| Formula | Symmetry | System | Theory | Result |
|---|---|---|---|---|
| WMoSTe3 | P3m1, no. 156 | +1% uniaxial strain parallel to [1-100] | rVV10 | strain energy 0.957 meV atom⁻¹; applied uniaxial stress (σ > 0 for tension) 1.249 GPa |
| tungsten molybdenum oxide (W3MoO12) | Pmmm, no. 47 | +0.5% uniaxial strain parallel to [100] | CHGNet 0.3.0 (machine-learned potential) | strain energy 0.529 meV atom⁻¹; applied uniaxial stress (σ > 0 for tension) 2.423 GPa |
| cubic barium stannate | Pm-3m, no. 221 | -2% (111) biaxial strain | PET-OMAD-S (machine-learned potential) | strain energy 11.03 meV atom⁻¹; mean in-plane stress σ_∥ (positive = tensile) -6.445 GPa |
| PtNiCu6 | P4/mmm | +3% biaxial strain in the (001) plane | EAM (force field) | strain energy 7.850 meV atom⁻¹; mean in-plane stress σ_∥ (positive = tensile) 3.170 GPa |
| SnSi5Ge6 | P-4m2, no. 115 | +3.38% shear, axes [110] and [001] | PBE | strain energy 4.874 meV atom⁻¹; stress in shear 1.989 GPa |
| calcium bismuth oxide (Ca4Bi2O) | I4/mmm, no. 139 | -1.5% uniaxial strain parallel to [001] | PBEsol | strain energy 1.553 meV atom⁻¹; applied uniaxial stress (σ > 0 for tension) -1.209 GPa |
| Hg6ZnSeTe6 | R3m, no. 160 | -1% (0001) biaxial strain | Stillinger-Weber (force field) | strain energy 1.503 meV atom⁻¹; mean in-plane stress σ_∥ (positive = tensile) -0.761 GPa |
| lithium mercury phosphide (LiHgP) | F-43m, no. 216 | +2% (111) biaxial strain | LDA | strain energy 5.767 meV atom⁻¹; mean in-plane stress σ_∥ (positive = tensile) 2.533 GPa |
| magnesium zinc oxide (MgZn2O3) | P3m1, no. 156 | -3% uniaxial strain parallel to [1-100] | rigid-ion Morse (force field) | strain energy 3.115 meV atom⁻¹; applied uniaxial stress (σ > 0 for tension) -2.720 GPa |
| CuI | - | sheet, -1.5% uniaxial strain in its plane, at right angles to a shortest lattice vector | PBEsol+D3(BJ) | strain energy 1.291 meV atom⁻¹; uniaxial stress (tension positive) -0.624 N/m |
| Si2GeO6 | C222, no. 21 | +1% (010) biaxial strain | PBEsol | strain energy 1.525 meV atom⁻¹; mean in-plane stress σ_∥ (positive = tensile) 1.764 GPa |
| Sb2O3 | Pccn | +1% biaxial strain in the (010) plane, other dimensions held | MACE-MPA-0 (machine-learned potential) | strain energy 0.620 meV atom⁻¹; mean in-plane stress σ_∥ (positive = tensile) 0.513 GPa |